{"formula": "chromium nitride (CrN)", "sg": "I4/m, no. 87", "case": "(101)-oriented surface, t_film = 8.5 Å", "xc": "LDA", "density of states within about 0.2 eV of the Fermi level [states/eV per atom]": 0.532, "spin polarisation near the Fermi level [%]": 9.71, "largest spin moment on one atom [μB]": 2.429}
{"formula": "CoNiCu2", "sg": "R3m", "case": "(11-20) surface, 5.0 Å film", "xc": "HSE06", "density of states within about 0.2 eV of the Fermi level [states/eV per atom]": 0.234, "spin polarisation near the Fermi level [%]": 26.10, "largest spin moment on one atom [μB]": 2.277}
{"formula": "Nb₅CrMn₄ intermetallic", "sg": "P4/mmm, no. 123", "case": "(110)-oriented surface, t_film = 6.4 Å", "xc": "HSE06", "density of states within about 0.2 eV of the Fermi level [states/eV per atom]": 0.494, "spin polarisation near the Fermi level [%]": -22.74, "largest spin moment on one atom [μB]": 3.628}
{"formula": "FeCoAl₂ intermetallic", "sg": "Fm3̄m, no. 225", "xc": "r2SCAN", "density of states within about 0.2 eV of the Fermi level [states/eV per atom]": 0.677, "mean Fermi velocity [10⁵ m/s]": 3.612}
{"formula": "RhCoPt₂ intermetallic", "sg": "R3̄m, no. 166", "case": "(112̄0)-oriented surface, t_film = 8.1 Å", "xc": "LDA", "density of states within about 0.2 eV of the Fermi level [states/eV per atom]": 1.612, "spin polarisation near the Fermi level [%]": -14.27, "largest spin moment on one atom [μB]": 1.991}
{"formula": "WCo₈ intermetallic", "sg": "I4/mmm, no. 139", "case": "(001)-oriented surface, t_film = 7.0 Å", "xc": "r2SCAN", "density of states within about 0.2 eV of the Fermi level [states/eV per atom]": 0.788, "spin polarisation near the Fermi level [%]": -54.46, "largest spin moment on one atom [μB]": 1.890}
{"formula": "nickel bismuth selenide (NiBiSe)", "case": "(001) surface slab, approximately 9 Å thick, with In on the outermost Bi sites", "xc": "r2SCAN", "density of states within about 0.2 eV of the Fermi level [states/eV per atom]": 0.543}
{"formula": "NbV2Ga2", "case": "(001) film, about 10 Å thick ({110} on the underlying tetragonal axes), with Ti for the outermost V", "xc": "r2SCAN", "density of states within about 0.2 eV of the Fermi level [states/eV per atom]": 0.690, "spin polarisation near the Fermi level [%]": 18.81, "largest spin moment on one atom [μB]": 0.858}
{"formula": "tin telluride (Sn₃Te)", "sg": "P4/mmm, no. 123", "case": "(110)-oriented surface, t_film = 9.2 Å", "xc": "v2-sregTM", "remark": "doubtful", "density of states within about 0.2 eV of the Fermi level [states/eV per atom]": 0.524}
{"formula": "MgSc₂Au₄In intermetallic", "case": "(112̄0) surface slab, thickness ≈ 12 Å, indexed as {110} in the underlying cubic cell, Al substituted for the outermost In", "xc": "HSEsol", "density of states within about 0.2 eV of the Fermi level [states/eV per atom]": 0.402}
{"formula": "Ir₂Pt intermetallic", "sg": "I4/mmm, no. 139", "case": "(100)-oriented surface, t_film = 5.5 Å", "xc": "HSE06", "density of states within about 0.2 eV of the Fermi level [states/eV per atom]": 0.873}
{"formula": "tungsten silicide (WSi)", "sg": "P4/nmm, no. 129", "xc": "rev-vdW-DF2", "density of states within about 0.2 eV of the Fermi level [states/eV per atom]": 0.246, "mean Fermi velocity [10⁵ m/s]": 4.746}
{"formula": "FePd₂Cu intermetallic", "case": "(100) surface slab, ~8 Å slab cut parallel to {110} of the tetragonal parent structure, with Ni occupying the outermost Cu sites", "xc": "r2SCAN", "density of states within about 0.2 eV of the Fermi level [states/eV per atom]": 0.703, "spin polarisation near the Fermi level [%]": -60.43, "largest spin moment on one atom [μB]": 3.562}
{"formula": "Y₂Au₂Sn intermetallic", "sg": "P4₂/mnm, no. 136", "case": "(101)-oriented surface, t_film = 10.7 Å", "xc": "EV93", "density of states within about 0.2 eV of the Fermi level [states/eV per atom]": 0.628}
{"formula": "Ir₂Sn₃ intermetallic", "sg": "C2/c, no. 15", "case": "(010)-oriented surface, t_film = 12.0 Å", "xc": "PBEsol", "density of states within about 0.2 eV of the Fermi level [states/eV per atom]": 0.399}
{"formula": "NbPt₂ intermetallic", "sg": "Immm, no. 71", "case": "(100)-oriented surface, t_film = 4.2 Å", "xc": "HSE03+SOC", "density of states within about 0.2 eV of the Fermi level [states/eV per atom]": 0.864}